DFT results

Crystal  Symmetry  Case  Method  Result
triclinic BiNbO₄  -  zinc-on-bismuth substitution (Zn(Bi)) (6-fold site), 1 out of 4  DFT-HSE06  lattice constant a 5.449 Å; lattice constant b 7.731 Å; lattice constant c 7.691 Å; mean distance from the doped site to its 6 nearest neighbours 2.352 Å; change in volume per atom -3.974 %
CaNi₄O₈ (calcium nickel oxide)  #166  tellurium-on-nickel substitution (Te(Ni)) (site 1 of 2), 1 out of 8  DFT-PBEsol  lattice constant a 5.776 Å; lattice constant c 16.31 Å; mean distance from the doped site to its 6 nearest neighbours 1.947 Å; change in volume per atom 3.270 %
TaFeAs (tantalum iron arsenide)  #62  -  DFT-r2SCAN  lattice constant a 6.257 Å; lattice constant b 3.722 Å; lattice constant c 7.040 Å
CaYNi₂As₂ (calcium yttrium nickel arsenide)  #164  -  DFT-r2SCAN  lattice constant a 4.008 Å; lattice constant c 8.069 Å